Computed values

pristine, atomically flat bcc Mo(211), 1×1 lateral periodicity by DFT (r2SCAN) => change in the topmost interlayer distance, relative to its unrelaxed value -15.9 %
D019 Al3Y(0001) with a flat, clean surface, cell cross-section parallel to the surface: 137 Å² by DFT (r2SCAN) => change in the topmost interlayer distance, relative to its unrelaxed value -0.4 %
hcp Ru(10-10) with a flat, clean surface, cut with its top layer 0.78 Å above the next, primitive surface cell by DFT (r2SCAN) => change in the topmost interlayer distance, relative to its unrelaxed value -12.5 %
CsCl-type RuAl(110) with a flat, clean surface, primitive surface cell by DFT (r2SCAN) => change in the topmost interlayer distance, relative to its unrelaxed value -1.0 %
atomically smooth, adsorbate-free Si-terminated NiSi(100) with the MnP structure, surface termination: first layer 0.87 Å above second layer ((Ni)), primitive in-plane cell by DFT (r2SCAN) => change in the topmost interlayer distance, relative to its unrelaxed value -7.8 %
Si-terminated C54 TiSi2(111) with a flat, clean surface, cut with its top layer 0.28 Å above the next (Si) layer, primitive surface cell, with a the shortest axis and c the longest by DFT (r2SCAN) => change in the topmost interlayer distance, relative to its unrelaxed value 21.1 %
Zr-terminated P6/mmm Zr4Al3(10-10) with a flat, clean surface, cut with its top layer 0.79 Å above the next (Al) layer, primitive surface cell by DFT (r2SCAN) => change in the topmost interlayer distance, relative to its unrelaxed value -31.8 %
Mo-terminated A15 Mo3Al(110) with a flat, clean surface, surface termination: first layer 0.87 Å above second layer ((Al)), primitive in-plane cell by DFT (r2SCAN) => change in the topmost interlayer distance, relative to its unrelaxed value -38.9 %
Al-terminated C15 Al2Sc(100) with a flat, clean surface, primitive surface cell by DFT (r2SCAN) => change in the topmost interlayer distance, relative to its unrelaxed value 7.2 %
fcc Rh(110) with a flat, clean surface, 123 Å² surface cell by DFT (r2SCAN) => change in the topmost interlayer distance, relative to its unrelaxed value -11.1 %
Si-terminated fluorite CoSi2(111) with a flat, clean surface, surface termination: first layer 1.53 Å above second layer ((Si)), primitive in-plane cell by DFT (r2SCAN) => change in the topmost interlayer distance, relative to its unrelaxed value -8.0 %
Al-terminated CsCl-type NiAl(111) with a flat, clean surface, primitive surface cell by DFT (r2SCAN) => change in the topmost interlayer distance, relative to its unrelaxed value 1.6 %